Calculated properties

Rh₂NiPtPb₈ [P422, #89]; PET-OMat-S (machine-learned potential); polycrystalline shear wave velocity: 1.268 km/s; Debye characteristic temperature from elastic data: 149.2 K
ThCr2Si2-type SrCo2P2 [I4/mmm], (101) surface, 10.6 Å film; DFT (PBE) (remark: doubtful: it includes the strain energy of another functional's geometry); specific surface energy: 1.1 J/m^2
bcc V, (110) facet, 8.4 Å thick film; DFT (PBEsol); work function Φ: 4.9 eV; vs experiment: V (Im-3m): work function = 4.28 eV
CoNi₂Si₆ [Immm, #71]; SevenNet-0 (machine-learned potential); formation enthalpy: -0.4 eV per atom
CdMnCl₄ [P2/m, #10], 2D sheet, 1-layer slab; DFT (LDA); total magnetic moment per atom: 0.8 Bohr magnetons per atom
ordered Ga₀.₅Al₀.₅Sb [R3m, #160], (112̄0) facet, 4.3 Å thick film; revPBE+D3(BJ) (remark: doubtful: it includes the strain energy of another functional's geometry); specific surface energy: 0.7 J/m^2
TiSnSe₄, 2D sheet; DFT (PBE); electronic DOS in a window of about ±0.4 eV centered on the Fermi energy: 0.281 states/eV per atom
Sr₃Hg₂ [P4/mbm, #127]; DFT (PBE) (remark: doubtful); electronic DOS in a window of about ±0.2 eV centered on the Fermi energy: 0.930 states/eV per atom
NbWSSe₃ [P3m1, #156], Bi-on-Se substitution (BiSe) (site 2 of 3), 16.7% Bi substitution; GFN1-xTB (tight binding); electronic DOS in a window of about ±0.4 eV centered on the Fermi energy: 0.610 states/eV per atom
TaNb3 [Fm-3m], (110) surface, 9.4 Å film; DFT (PBEsol); electronic DOS in a window of about ±0.2 eV centered on the Fermi energy: 1.370 states/eV per atom
face-centered cubic Ti, (001) facet, 4.1 Å thick film; MEAM (force field); specific surface energy: 2.4 J/m^2; vs experiment: Ti (phase not stated): mean surface energy = 1.69 J/m² (solid-vapor, at the melting point)
ScSbSe₂Te [R3m, #160]; DFT (LDA) (remark: doubtful: it includes the strain energy of another functional's geometry); formation enthalpy: -0.8 eV per atom